First-principles data

barium hexafluoroplumbate [R3̄, rhombohedral] by PET-MAD-S 1.6+D3(BJ) (machine-learned potential) → E_form -3.0 eV atom⁻¹
Ca₂ScNbO₆ [Fm3̄m, cubic] by WC (remark: doubtful: it includes the strain energy of another functional's geometry) → E_form -3.2 eV atom⁻¹
Li3Ge [Fm-3m] by WC → E_form -0.3 eV atom⁻¹
La4TiZrO10 [Amm2] by rSCAN (remark: doubtful: it includes the strain energy of another functional's geometry) → E_form -3.7 eV atom⁻¹
Mn8P2Sb5As [Cm] by HSE06 (remark: doubtful: it includes the strain energy of another functional's geometry) → E_form 0.2 eV atom⁻¹
ZrSiS₄ [I4₁/amd, tetragonal] by r²SCAN → E_form -1.2 eV atom⁻¹
BaSr₂Ag₄ [Immm, orthorhombic] by TM (remark: doubtful: it includes the strain energy of another functional's geometry) → E_form -0.1 eV atom⁻¹
Ni₄Rh [I4/m, tetragonal] by PBEsol → E_form 0.0 eV atom⁻¹
zinc aluminum selenide [R3m, rhombohedral] by rev-vdW-DF2 → E_form -0.7 eV atom⁻¹
PbZn₃Te₄ [R3m, rhombohedral] by LAK (remark: doubtful: it includes the strain energy of another functional's geometry) → E_form -0.5 eV atom⁻¹
SrGa₂PtO₆ [R3̄, rhombohedral] by r²SCAN → E_form -1.9 eV atom⁻¹
SnGe4C [Cm] by PET-OMAD-S (machine-learned potential) → E_form 0.4 eV atom⁻¹
Cd₆HgS₃Te₄ [R3m, rhombohedral] by r²SCAN → E_form -0.6 eV atom⁻¹
Y₄Pd₃Pt [P4/mmm, tetragonal] by PBEsol → E_form -1.0 eV atom⁻¹
SnMo₂S₅Te [P3m1, trigonal] by rev-vdW-DF2 → E_form -0.5 eV atom⁻¹
Mg3CdPbO6 [R3m] by PBEsol → E_form -1.7 eV atom⁻¹
CdMg₃S₂Te₂ [R3m, rhombohedral] by SevenNet-0 (machine-learned potential) → E_form -1.0 eV atom⁻¹
WIrCoCu [F4̄3m, cubic] by LDA (remark: doubtful: it includes the strain energy of another functional's geometry) → E_form 0.1 eV atom⁻¹
Mn₆Cu₂In [Immm, orthorhombic] by r2SCAN+rVV10 (remark: not the ground state; doubtful: it includes the strain energy of another functional's geometry) → E_form 0.5 eV atom⁻¹
In₃AlP₂Sb₂ [C2, monoclinic] by PBEsol → E_form -0.1 eV atom⁻¹
LaCuSe₃ [R3̄c, rhombohedral] by HSE06 (remark: doubtful: it includes the strain energy of another functional's geometry) → E_form -1.1 eV atom⁻¹
RbCrTeO6 [P312] by LDA (remark: doubtful: it includes the strain energy of another functional's geometry) → E_form -1.7 eV atom⁻¹
FePtPd₃Cu₃ [Pmm2, orthorhombic] by SevenNet-0 (machine-learned potential) → E_form -0.1 eV atom⁻¹
Zr₁₀PdPt [C2/m, monoclinic] by PBEsol → E_form -0.3 eV atom⁻¹
ScLiO2 [P63/mmc] by HSE06 → E_form -3.0 eV atom⁻¹
Hf₃TiC₂Se₂ [P3̄m1, trigonal] by PBEsol → E_form -1.2 eV atom⁻¹
Sn2Si4C3Ge3 [Pmm2] by r²SCAN → E_form 0.3 eV atom⁻¹
PtZrSe₃Te [Pm, monoclinic] by HSE06 (remark: doubtful: it includes the strain energy of another functional's geometry) → E_form -0.9 eV atom⁻¹
MgNi₂B₂ [I4/mmm, tetragonal] by TM → E_form -0.2 eV atom⁻¹
CoB4O7 [Cmcm], spins ferromagnetic by MS-B86bl (remark: doubtful: it includes the strain energy of another functional's geometry) → E_form -2.0 eV atom⁻¹
AgSc₂CSn [P4/mmm, tetragonal] by BEEF-vdW → E_form -0.3 eV atom⁻¹
InFeTa₂O₈ [Cm, monoclinic] by N12 (remark: doubtful: it includes the strain energy of another functional's geometry) → E_form -2.2 eV atom⁻¹